## InScY in P3m1, 2 + 2 superlattice
PBE results
E_form: -0.38 eV/atom

## NaBiTeSe in P3m1, 3 + 3 superlattice
PET-MAD-S 1.6+D3(BJ) (machine-learned potential) results
E_form: -0.54 eV/atom

## CoCuMn2Ge2 in P-6m2
PET-OMat-S (machine-learned potential) results
E_form: -0.10 eV/atom

## WZrC in P3m1
PET-MAD-S 1.6 (machine-learned potential) results
E_form: -0.42 eV/atom